Simulation summary

BaCa2(PO4)2 (R-3) by r²SCAN -> strongest infrared line 976 cm-1, strongest infrared line's intensity 3539 km/mol, total infrared intensity 8520 km/mol, highest polar longitudinal frequency 1118 cm-1
monoclinic Y2O3 by r²SCAN -> strongest infrared line 264 cm-1, strongest infrared line's intensity 831 km/mol, total infrared intensity 4322 km/mol, highest polar longitudinal frequency 644 cm-1